First-principles data

[rVV10+U] hexagonal perovskite rubidium nickel trichloride: total magnetic moment per atom = 0.40 μB per atom
[DFT-PBE] W2Co3Mo3 (space group C2, #5) (remark: doubtful: it includes the strain energy of another functional's geometry): excess enthalpy over a mechanical mixture of P2/m WMo3 and P2/m WCo3 = 175.8 meV per atom
[PBE+D3(BJ)] BiSbSeTe2 (space group C2/m, #12), nanosheet, 1 ML: EA = 4.34 eV
[DFT-PBE] Cu4SbAs (space group P4mm), neutral Cu-on-As antisite, 24-atom cell, from the pure elements: E_f = 0.61 eV
[DFT-PBE] Mg2AgZn (space group Fm-3m), (110) surface, 9.4 Å film: surface formation energy = 0.73 J m⁻²
[EAM (force field)] FePt2Ni (space group C2/m, #12): volume = 12.7 Å^3/atom
[LAK] Nb2InC MAX phase (space group P63/mmc), N substituting for C, 1 in 8 (remark: doubtful: it includes the strain energy of another functional's geometry): energy of substitution = -0.47 eV
[DFT-r2SCAN] TiSn3S4Se4 (space group Cm, #8): calculated width of the largest electronic gap close to E_F = 0.372 eV, calculated E_LUMO − E_HOMO = 0.372 eV